Calculated properties

compound  case  theory  remark  segregation energy at the most stable site, relative to a substitutional site in bulk RuAl (negative = favorable segregation) [eV]
Al-site Ru at the [1$\bar{1}$0] symmetric tilt Σ3 (111) grain boundary in CsCl-type RuAl  one antisite atom per 0.62 nm²  GGA-PBEsol  not checked against measurements  -0.65